formula; space group; theory; remark; maximum zone-center phonon frequency (no LO-TO splitting) [cm^-1]
In3TeSe3; R-3; r2SCAN+rVV10; without LO-TO splitting; 200